Calculated properties

formula, symmetry, theory, remark, ΔH_mix relative to KCl (Fm-3m) and KF (Fm-3m) [meV/atom]
K4Cl3F, "Pm-3m, #221", PBEsol, doubtful: the cell and its end members may not have kept one structure, 64.72